Formula; System; Theory; Remark; Result
La_Hf at the 180° domain wall on (010) in polar orthorhombic HfO2 (space group Pca2_1); with the tetragonal pattern kept and the polar layers in register, charge -1, defect at (0, 0, 0) of the non-polar parent's cell, one defect per 53 Å² of wall; r2SCAN+rVV10; -; "shortest bond length of La at its most favorable position at the domain wall 2.23 angstrom; Q_B(La), lowest-energy site at the wall 2.14 e; minimum bond length at La in the domain where the defect is lowest in energy 2.22 angstrom; Bader charge on La in the energetically favored domain 2.14 e"
amorphous In-Ga-Zn oxide (In:Ga:Zn = 1:3:6); "Zn atom (bonded to 4 O; 3.09 Å from the defect) at interstitial H (charge +1; as a hydroxyl; nearest metals Zn at 2.4 Å, Ga at 2.4 Å, Ga at 2.5 Å, Ga at 2.5 Å and Zn at 2.6 Å)"; HSE06 on r2SCAN geometries; "such values missed their lab check; a learned potential made the glass; includes a lasting rearrangement of the glass"; ⁶⁷Zn quadrupolar coupling constant C_Q -18.0 MHz